r2SCAN + transition-state theory with a kT/h prefactor gives V_O close to the interface in SiO2/Si(001) model 3 (5.7 Å into the amorphous SiO2 from interface 1, total charge 0, reaction: Si-Si + NH3 → Si-NH2 + H-Si) (remark: one path at one site in one model; an end point may not be fully relaxed; may include a change elsewhere in the stack; more than one step, with one saddle converged; not checked against measurements) a log10 k_−1 (k_−1 in s⁻¹, reverse step, ZPE-corrected) at 125 °C of -16.5 and a log10 k_−1 (k_−1 in s⁻¹, reverse step, ZPE-corrected) at 400 °C of -4.2.
HSE06 on r2SCAN geometries gives an O atom (bonded to 1 In and 2 Ga; 3.16 Å from the defect) at an O vacancy holding one H (charge -1; as H on metal; the missing O was bonded to 3 Ga; nearest metals Ga at 1.9 Å, Ga at 2.1 Å, Ga at 2.2 Å, Ga at 3.2 Å and Ga at 3.3 Å) in amorphous In-Ga mixed oxide with a molar In-to-Ga ratio of 1:5 (remark: such values missed their lab check; a learned potential made the glass; metals trap two of the electrons, and in HSE06 such forms are almost never as stable as charge +1) a C_Q (e²qQ/h) of ¹⁷O of 4.84 MHz.
DFT-r2SCAN gives the O atom (of those within 4 Å) whose 1s level changes most at an O vacancy holding one H (charge -1; with two electrons trapped on metals) in amorphous In-Zn mixed oxide with a molar In-to-Zn ratio of 1:5 (remark: such values missed their lab check; a learned potential made the glass; most sites may ionize in a larger cell; some sites include a lasting rearrangement of the glass; most sites are probably less stable than at charge +1) a ¹⁷O quadrupole coupling constant magnitude C_Q averaged over the 6 sites where the ¹⁷O bonds to 4 Zn of 2.68 MHz.
HSE06 ΔSCF on r2SCAN+rVV10 geometries gives a C atom (in C5HCuF6O2; bonded to O and 2 C; one of 2 alike) of the adsorbed product of the step Si-H* + Cu(hfac)2 → Si-Cu(hfac)* + Hhfac on Si(100)-(2×1), with one H on each dimer atom (coverage 0.85 per nm²) (remark: its lab check passed, but had no case like this; the product may have lower forms; less sure, as electrons probably drifted into a level that the hole pulls down) a C 1s core-level binding energy (CLBE, from the surface's pre-adsorption vacuum level, aligned to one measured peak) of 291.96 eV.
HISS predicts that a near-interface Si dangling bond with three N back-bonds at Si3N4/GaN(1-100) (4.5 Å into the amorphous Si3N4 from interface 1, Fermi level at the VBM of GaN, against H2 molecules) (remark: one site in one model; not checked against measurements) has a formation energy in charge state +1, referenced to the H-passivated site of -1.93 eV, a formation energy in charge state 0, referenced to the H-passivated site of 1.67 eV and a formation energy in charge state -1, referenced to the H-passivated site of 5.44 eV.
RPBE on rescaled r2SCAN geometries predicts that the F-O complex (off-center substitutional F at the Al site, interstitial O) in Al (Fm-3m) (pair at 2.67 Å in a cell of 108 lattice sites, no bridging host atoms, 3 Al in the first shell of F, 3 in that of O) (remark: not checked against measurements; may include binding to the vacancy beside F; the interaction reaches far, so further shells and periodic images may matter) has a pair binding energy (positive when binding is favorable) of 0.251 eV.
r2SCAN-D4/SMD//B3LYP-D4 predicts that the combined attack of H3PO4 and H3O⁺ on BF2–OSi(OH)3 with B–O bond rupture in water (molecular model of borosilicate glass) (3 additional explicit water molecules, 1 M preassociated etchant, associative pathway) (remark: this method missed its lab check) has a ΔG(separated reactants → reactant complex) at 25 °C of 14.2 kJ/mol, a relative Gibbs energy of TS1 (B-O bond forming and H transfer, 25 °C, separated reactants taken as zero) of 23.7 kJ/mol, a free energy of intermediate 1 (adduct) at 25 °C with respect to the separated reactants of -18.8 kJ/mol, a TS2 free energy referenced to the free reactants (H-transfer step, T = 25 °C) of -0.5 kJ/mol, a free energy of intermediate 2 (an adduct) with respect to the isolated reactants at 25 °C of -5.4 kJ/mol and a Gibbs energy ΔG of the B–O bond-breaking transition state TS3 at 25 °C referenced to infinitely separated reactants of 32.4 kJ/mol.
RPBE//r2SCAN+rVV10 predicts that the etch step *RuO + *F → RuOF(g) (the Ru is an adatom, and takes F from the terrace) on Ru(10-10) with a terrace F density of 4.4 per nm² (periodic surface cell, 0.92 nm² in area) (remark: not checked against measurements; its electronic state is in doubt; r2SCAN+rVV10's magnetism here may be an artefact; the open-shell product is less sure; the saddle may be that of another motion) has a maximum energy climb along the path through desorption, from any state to a later one of 4.01 eV.